Computed values

Within self-consistent phonons (a learned potential corrected by r2SCAN+rVV10, on DFT's structure as the potential relaxed it when warm), PrAgCl4 [P3] (temperature: 300) is found to have an anharmonicity measure σ^A at room temperature without zero-point motion (SCPH, r2SCAN-corrected potential) of 0.36.